First-principles data

We ran r2SCAN+rVV10 on C9H10N2 (P21, monoclinic) and found that its electron mass (at 19° from the normal to the ab plane) is 1.0 m_e, its electron mass (along b) is 1.7 m_e and its electron mass (at 19° from a) is 2.2 m_e.
When RbCuZnSe2 (Cmme, orthorhombic) is calculated with r2SCAN+rVV10, the electron mass (along b) is 0.25 m_e, the electron mass (along a) is 0.32 m_e and the electron mass (along c) is 0.34 m_e.
We ran r2SCAN+U on Ba3Cr2NpO9 (P-3m1) and found that its electron mass (in the ab plane) is 21 m_e.
When CsGeH3 (Pnma, orthorhombic) is calculated with DFT (r2SCAN), the electron mass (along c) is 0.69 m_e, the electron mass (along b) is 0.93 m_e and the electron mass (along a) is 1.0 m_e.
When Li2PtBr6 (P-31m, trigonal) is calculated with r2SCAN+rVV10, the electron mass (in the ab plane) is 3.9 m_e and the electron mass (along c) is 1.6 m_e.
When C22H18F4I2N2S2 (P-1, triclinic) is calculated with r2SCAN+rVV10, the electron mass (at 10° from b) is 1.7 m_e, the electron mass (at 29° from [10−1]) is 5.3 m_e and the electron mass (at 22° from [111]) is 16 m_e.
We ran r2SCAN+rVV10 on Ag2SnGeSe4 (Pmn21, orthorhombic) and found that its electron mass (along a) is 0.13 m_e, its electron mass (along c) is 1.7 m_e and its electron mass (along b) is 1.9 m_e.
We ran DFT (r2SCAN) on TlV2S4 (Imm2) and found that its electron mass (along a) is 1.8 m_e, its electron mass (along c) is 2.3 m_e and its electron mass (along b) is 4.9 m_e.
We ran r2SCAN+rVV10 on RbSbH2Br8 (P-1, triclinic) and found that its electron mass (along [1−10]) is 1.4 m_e, its electron mass (at 10° from [110]) is 4.9 m_e and its electron mass (at 7° from c) is 28 m_e.
We ran r2SCAN+U on Mn2WO5 (C2/c, monoclinic) and found that its electron mass (at 10° from c) is 0.99 m_e, its electron mass (along b) is 1.9 m_e and its electron mass (at 10° from the normal to the bc plane) is 4.0 m_e.
When SnGe2Se3 (P21/m) is calculated with r2SCAN+rVV10, the electron mass (at 13° from a) is 0.16 m_e, the electron mass (at 13° from the normal to the ab plane) is 0.21 m_e and the electron mass (along b) is 0.31 m_e.
When C8H2Cl5N (P21/m, monoclinic) is calculated with r2SCAN+rVV10, the electron mass (at 3° from c) is 1.8 m_e, the electron mass (along b) is 3.7 m_e and the electron mass (at 3° from the normal to the bc plane) is 6.4 m_e.
When La3PdO6 (R-3, rhombohedral) is calculated with DFT (r2SCAN), the electron mass (in the ab plane) is 19 m_e and the electron mass (along c) is 29 m_e.
When Sr4Mn3O10 (I4/mmm, tetragonal) is calculated with r2SCAN+U, the electron mass (in the ab plane) is 0.28 m_e.
When 2H-cesium nickel fluoride is calculated with r2SCAN+U, the electron mass (in the ab plane) is 42 m_e and the electron mass (along c) is 20 m_e.
We ran r2SCAN+U+rVV10 on Rb2VI4Br2 (C2/m) and found that its electron mass (at 11° from a) is 2.8 m_e, its electron mass (at 11° from the normal to the ab plane) is 6.4 m_e and its electron mass (along b) is 6.6 m_e.
We ran r2SCAN+U on CsCePdCl6 (C2, monoclinic) and found that its electron mass (along b) is 5.4 m_e and its electron mass (along [101]) is 5.7 m_e.
We ran r2SCAN+rVV10 on Ba3HoInS6 (R-3c, rhombohedral) and found that its electron mass (in the ab plane) is 1.2 m_e and its electron mass (along c) is 0.40 m_e.
We ran DFT (r2SCAN) on TlPd2S3 (P-3m1, trigonal) and found that its electron mass (in the ab plane) is 0.52 m_e and its electron mass (along c) is 0.43 m_e.
When Eu(OH)Br (C2/m, monoclinic) is calculated with DFT (r2SCAN), the electron mass (along b) is 0.36 m_e, the electron mass (at 15° from [101]) is 0.38 m_e and the electron mass (at 10° from [10−1]) is 0.42 m_e.
When Tl3Re2NBr10 (I4/mmm, tetragonal) is calculated with r2SCAN+rVV10, the electron mass (in the ab plane) is 5.6 m_e and the electron mass (along c) is 2.2 m_e.
We ran DFT (r2SCAN) on AuSbF6 (P-1, triclinic) and found that its electron mass (at 10° from [10−1]) is 0.56 m_e, its electron mass (at 24° from [1−11]) is 1.0 m_e and its electron mass (at 8° from b) is 1.1 m_e.
When Sr5RhCl5 (C2/m, monoclinic) is calculated with r2SCAN+rVV10, the electron mass (at 24° from the normal to the ab plane) is 2.0 m_e, the electron mass (along b) is 3.0 m_e and the electron mass (at 3° from [10−1]) is 3.1 m_e.
When neodymium oxytungstate (Nd2WO6) (P212121, orthorhombic) is calculated with DFT (r2SCAN), the electron mass (along a) is 3.3 m_e, the electron mass (along b) is 16 m_e and the electron mass (along c) is 28 m_e.